DFT results

Within r²SCAN+rVV10+SOC, Tl3InP2Bi2 (C2) is found to have a mean density of states in a window of roughly ±0.2 eV centred on E_F of 0.083 states/eV per atom.
Sr2Fe2OSe2F2 (I4/mmm) (at 4 gigapascals) was studied in PBEsol+SOC, where its mean density of states in a window of roughly ±0.2 eV centred on E_F equals 0.490 states/eV per atom, its maximum site-projected spin moment equals 3.337 Bohr magnetons and its maximum absolute site-resolved orbital moment m_orb equals 0.055 Bohr magnetons.
Within DFT-LDA, Hf3InN (Pmmm) is found to have a mean density of states in a window of roughly ±0.2 eV centred on E_F of 0.642 states/eV per atom.
Within HSE06 hybrid DFT, Cr3N2 (R-3m) (fixed Mo3N2 cell) is found to have a mean density of states in a window of roughly ±0.2 eV centred on E_F of 0.568 states/eV per atom.